When R-3m PtCoO2(0001) on Cmmm BiTi8O7(010) is calculated with r2SCAN+rVV10, the work of separation is 4.99 J/m², the shortest distance across is 2.38 Å and the contact potential is 2.21 eV.
When the cubic CaS(100)/tetragonal MgAs4(101) interface is calculated with r2SCAN+rVV10, the work of separation is 0.492 J/m², the shortest distance across is 2.35 Å and the interface dipole is -1.27 eV.
We ran r2SCAN+rVV10 on Ibam SiSe2(100) on R-3m YOF(0001) and found that its work of separation is 0.135 J/m², its shortest distance across is 3.11 Å and its interface dipole is -0.140 eV.
We ran r2SCAN+rVV10 on the cubic ZrO2(111)/rhombohedral NaRhO2(0001) interface and found that its work of separation is 0.558 J/m², its shortest distance across is 2.36 Å and its interface dipole is 1.37 eV.
We ran r2SCAN+rVV10 on the rhombohedral Sb2Te3(0001)/hexagonal MoTe2(0001) interface and found that its work of separation is 0.285 J/m², its shortest distance across is 3.77 Å and its interface dipole is 0.00910 eV.
When the monoclinic ZnWO4(010)/monoclinic MgWO4(010) interface is calculated with r2SCAN+rVV10, the work of separation is 1.54 J/m², the shortest distance across is 2.14 Å and the interface dipole is 0.251 eV.
We ran r2SCAN+rVV10 on Pa-3 PtAs2(100) on Pnnm FeSe2(101) and found that its work of separation is 1.70 J/m², its shortest distance across is 2.38 Å and its interface dipole is 0.496 eV.
We ran r2SCAN+rVV10 on the TiO2(112) [I4_1/amd]/rhombohedral La4Ti3O12(10-14) interface, lattice match 2 and found that its work of separation is 1.37 J/m², its shortest distance across is 1.84 Å and its interface dipole is 2.01 eV.